{"compound": "amorphous InGaZnO4 of low density (5.24 g/cm³)", "system": "Ga atom (bonded to 4 O at 1.83 to 1.89 Å), defect-free, quenched sample 2", "method": "r²SCAN with semicore states", "remark": "such values missed their lab check; a learned potential made the glass", "quadrupole coupling C_Q of ⁷¹Ga [MHz]": 12.9}
{"compound": "amorphous indium gallium oxide with an atomic In:Ga ratio of 3:1", "system": "Ga atom (bonded to 4 O at 1.79 to 1.89 Å), pristine, quenched model 3", "method": "HSE06 on r²SCAN geometries", "remark": "such values missed their lab check; a learned potential made the glass", "quadrupole coupling C_Q of ⁷¹Ga [MHz]": 20.2}
{"compound": "amorphous gallium zinc oxide with an atomic Ga:Zn ratio of 1:1", "system": "Ga atom (bonded to 4 O at 1.77 to 1.90 Å), pristine, quenched model 2", "method": "r²SCAN with semicore states", "remark": "such values missed their lab check; a learned potential made the glass", "quadrupole coupling C_Q of ⁷¹Ga [MHz]": -18.4}
{"compound": "amorphous In-Ga-Zn-O (In:Ga:Zn = 2:1:2)", "system": "Ga atom (neighbours O at 1.81, 1.83 and 1.86 Å; H at 1.66 Å; nearest metal Zn at 3.02 Å; 1.63 Å from the defect) at an O vacancy holding one H (charge +1; as H on metal; the missing O was bonded to 1 In, 1 Ga and 1 Zn; nearest metals Ga at 1.6 Å, Zn at 2.0 Å, In at 2.4 Å, Zn at 3.5 Å and Zn at 3.7 Å)", "method": "DFT-r2SCAN", "remark": "such values missed their lab check; a learned potential made the glass; the sign means little, as η is near 1", "quadrupole coupling C_Q of ⁷¹Ga [MHz]": -13.3, "field-gradient asymmetry η": 0.95}
{"compound": "amorphous In-Ga-Zn-O (In:Ga:Zn = 1:3:6)", "system": "Ga atom (bonded to 4 O; 3.45 Å from the defect) at an O vacancy holding two H (charge 0; as two H on metals; the missing O was bonded to 1 Ga and 3 Zn; nearest metals Zn at 2.0 Å, Zn at 2.1 Å, Ga at 2.6 Å, Zn at 2.8 Å and Zn at 3.3 Å)", "method": "DFT-r2SCAN", "remark": "such values missed their lab check; a learned potential made the glass", "quadrupole coupling C_Q of ⁷¹Ga [MHz]": 22.8, "field-gradient asymmetry η": 0.22}
{"compound": "amorphous In-Ga-Zn-O (In:Ga:Zn = 1:2:1)", "system": "Ga atom (bonded to 4 O; 3.96 Å from the defect) at an O vacancy (charge 0; the missing O was bonded to 1 In, 1 Ga and 1 Zn; nearest metals Ga at 1.6 Å, Zn at 1.8 Å, In at 2.0 Å, Zn at 3.4 Å and Ga at 3.5 Å)", "method": "LAK on r²SCAN geometries", "remark": "such values missed their lab check; a learned potential made the glass", "quadrupole coupling C_Q of ⁷¹Ga [MHz]": -11.1}
{"compound": "amorphous In-Ga-Zn-O (In:Ga:Zn = 1:1:2)", "system": "Ga atom (bonded to 4 O; 3.96 Å from the defect) (the higher in coupling of 2 such) at an O vacancy holding two H (charge 0; as two H on metals; the missing O was bonded to 3 In and 1 Zn; nearest metals In at 2.1 Å, Zn at 2.3 Å, In at 2.5 Å, In at 2.6 Å and Zn at 3.4 Å)", "method": "DFT-r2SCAN", "remark": "such values missed their lab check; a learned potential made the glass; includes a lasting rearrangement of the glass", "quadrupole coupling C_Q of ⁷¹Ga [MHz]": -13.7, "field-gradient asymmetry η": 0.48}
{"compound": "amorphous In-Ga-Zn-O (In:Ga:Zn = 1:1:4)", "system": "Ga atom (bonded to 4 O; 2.42 Å from the defect) at an O vacancy (charge +2; the missing O was bonded to 1 Ga and 3 Zn; nearest metals Zn at 2.2 Å, Zn at 2.4 Å, Ga at 2.4 Å, Zn at 2.6 Å and Ga at 3.1 Å)", "method": "DFT-r2SCAN", "remark": "such values missed their lab check; a learned potential made the glass", "quadrupole coupling C_Q of ⁷¹Ga [MHz]": 24.1, "field-gradient asymmetry η": 0.36}
{"compound": "amorphous indium gallium oxide with an atomic In:Ga ratio of 1:1", "system": "Ga atom (bonded to 4 O; 3.73 Å from the defect) at interstitial H (charge -1; as H on metal; nearest metals Ga at 1.6 Å, In at 1.8 Å, Ga at 3.3 Å, In at 3.3 Å and In at 3.5 Å)", "method": "LAK on r²SCAN geometries", "remark": "such values missed their lab check; a learned potential made the glass; usually not the lowest form at this charge; includes a lasting rearrangement of the glass", "quadrupole coupling C_Q of ⁷¹Ga [MHz]": -13.3}
{"compound": "amorphous In-Ga-Zn-O (In:Ga:Zn = 3:2:1)", "system": "Ga atom (bonded to 4 O; 3.66 Å from the defect) at an O vacancy (charge +2; the missing O was bonded to 2 In and 1 Ga; nearest metals In at 2.2 Å, Ga at 2.3 Å, In at 2.6 Å, In at 3.0 Å and Ga at 3.4 Å)", "method": "LAK on r²SCAN geometries", "remark": "such values missed their lab check; a learned potential made the glass", "quadrupole coupling C_Q of ⁷¹Ga [MHz]": 12.3}
{"compound": "amorphous-phase Ga2O3", "system": "Ga atom (bonded to 4 O at 1.82 to 1.94 Å), pristine, quenched model 1", "method": "DFT-r2SCAN", "remark": "such values missed their lab check; a learned potential made the glass", "quadrupole coupling C_Q of ⁷¹Ga [MHz]": 16.2, "field-gradient asymmetry η": 0.18}
{"compound": "amorphous In-Ga-Zn-O (In:Ga:Zn = 3:1:1)", "system": "Ga atom (bonded to 5 O at 1.86 to 2.13 Å), pristine, quenched model 1", "method": "r²SCAN with semicore states", "remark": "such values missed their lab check; a learned potential made the glass", "quadrupole coupling C_Q of ⁷¹Ga [MHz]": 12.7}
{"compound": "amorphous In-Ga-Zn-O (In:Ga:Zn = 4:1:1)", "system": "Ga atom (bonded to 5 O; 3.94 Å from the defect) at an O vacancy (charge 0; the missing O was bonded to 2 In and 2 Ga; nearest metals Ga at 1.5 Å, Ga at 1.7 Å, In at 2.3 Å, In at 2.4 Å and Ga at 3.4 Å)", "method": "HSE06 on r²SCAN geometries", "remark": "such values missed their lab check; a learned potential made the glass; the structure isn't a minimum in HSE06", "quadrupole coupling C_Q of ⁷¹Ga [MHz]": 17.8}
{"compound": "amorphous In-Ga-Zn-O (In:Ga:Zn = 2:2:1)", "system": "Ga atom (bonded to 4 O; 3.60 Å from the defect) at interstitial H (charge -1; as H on metal; nearest metals Ga at 1.6 Å, In at 1.9 Å, Ga at 2.7 Å, Zn at 3.1 Å and Ga at 3.2 Å)", "method": "LAK on r²SCAN geometries", "remark": "such values missed their lab check; a learned potential made the glass; usually not the lowest form at this charge", "quadrupole coupling C_Q of ⁷¹Ga [MHz]": 14.3}
{"compound": "amorphous indium gallium oxide with an atomic In:Ga ratio of 2:1", "system": "Ga atom (neighbours O at 1.83, 1.93, 2.03 and 2.11 Å; H at 1.62 Å; nearest metal In at 3.10 Å; 1.62 Å from the defect) at an O vacancy holding two H (charge 0; as two H on metals; the missing O was bonded to 3 In and 1 Ga; nearest metals Ga at 1.9 Å, In at 2.2 Å, In at 2.3 Å, In at 2.5 Å and In at 3.4 Å)", "method": "LAK on r²SCAN geometries", "remark": "such values missed their lab check; a learned potential made the glass", "quadrupole coupling C_Q of ⁷¹Ga [MHz]": -19.8, "field-gradient asymmetry η": 0.78}
{"compound": "amorphous gallium zinc oxide with an atomic Ga:Zn ratio of 5:1", "system": "Ga atom (bonded to 5 O at 1.87 to 2.11 Å), pristine, quenched model 2", "method": "HSE06 on r²SCAN geometries", "remark": "such values missed their lab check; a learned potential made the glass", "quadrupole coupling C_Q of ⁷¹Ga [MHz]": 11.8}
{"compound": "amorphous In-Ga oxide (In:Ga = 1:5)", "system": "Ga atom (bonded to 5 O; to 4 O without the defect; 2.67 Å from the defect) at an O vacancy (charge 0; the missing O was bonded to 3 Ga; nearest metals Ga at 1.4 Å, Ga at 1.5 Å, Ga at 2.3 Å, Ga at 2.7 Å and Ga at 3.4 Å)", "method": "DFT-r2SCAN", "remark": "such values missed their lab check; a learned potential made the glass; includes a lasting rearrangement of the glass", "quadrupole coupling C_Q of ⁷¹Ga [MHz]": 20.3, "field-gradient asymmetry η": 0.73}
{"compound": "amorphous In-Ga-Zn-O (In:Ga:Zn = 2:1:1)", "system": "Ga atom (bonded to 4 O at 1.83 to 1.89 Å) (the highest in coupling of 3 such), pristine, quenched model 6", "method": "r²SCAN with semicore states", "remark": "such values missed their lab check; a learned potential made the glass", "quadrupole coupling C_Q of ⁷¹Ga [MHz]": 20.4}
{"compound": "amorphous indium gallium oxide with an atomic In:Ga ratio of 1:2", "system": "Ga atom (bonded to 5 O at 1.83 to 2.19 Å), pristine, quenched model 1", "method": "HSE06 on r²SCAN geometries", "remark": "such values missed their lab check; a learned potential made the glass", "quadrupole coupling C_Q of ⁷¹Ga [MHz]": 14.3}
{"compound": "amorphous In-Ga-Zn-O (In:Ga:Zn = 4:2:3)", "system": "Ga atom (bonded to 4 O; to 5 O without the defect; 2.82 Å from the defect) at an O vacancy holding one H (charge -1; as H on metal; the missing O was bonded to 3 In; nearest metals In at 1.7 Å, In at 2.1 Å, In at 2.3 Å, Ga at 3.0 Å and Zn at 3.1 Å)", "method": "DFT-r2SCAN", "remark": "such values missed their lab check; a learned potential made the glass; it may ionize in a larger cell; metals trap two of the electrons, and in HSE06 such forms are almost never as stable as charge +1; the sign means little, as η is near 1", "quadrupole coupling C_Q of ⁷¹Ga [MHz]": 11.8, "field-gradient asymmetry η": 0.92}
{"compound": "amorphous gallium zinc oxide with an atomic Ga:Zn ratio of 1:2", "system": "Ga atom (bonded to 4 O; 3.08 Å from the defect) at an O vacancy (charge 0; the missing O was bonded to 1 Ga and 2 Zn; nearest metals Ga at 1.5 Å, Zn at 1.6 Å, Zn at 2.0 Å, Ga at 3.1 Å and Zn at 3.6 Å)", "method": "HSE06 on r²SCAN geometries", "remark": "such values missed their lab check; a learned potential made the glass", "quadrupole coupling C_Q of ⁷¹Ga [MHz]": 11.2}
{"compound": "amorphous In-Ga-Zn-O (In:Ga:Zn = 2:3:1)", "system": "Ga atom (bonded to 5 O; 2.54 Å from the defect) at interstitial H (charge +1; as a hydroxyl; nearest metals Ga at 2.4 Å, Ga at 2.5 Å, Ga at 2.8 Å, Ga at 2.8 Å and In at 3.2 Å)", "method": "LAK on r²SCAN geometries", "remark": "such values missed their lab check; a learned potential made the glass", "quadrupole coupling C_Q of ⁷¹Ga [MHz]": 6.2}
{"compound": "amorphous In-Ga-Zn-O (In:Ga:Zn = 3:1:2)", "system": "Ga atom (bonded to 4 O; 2.88 Å from the defect) at interstitial H (charge +1; as a hydroxyl; nearest metals Zn at 2.3 Å, Ga at 2.4 Å, Zn at 2.7 Å, In at 2.8 Å and Ga at 2.9 Å)", "method": "HSE06 on r²SCAN geometries", "remark": "such values missed their lab check; a learned potential made the glass; the sign means little, as η is near 1", "quadrupole coupling C_Q of ⁷¹Ga [MHz]": 12.7}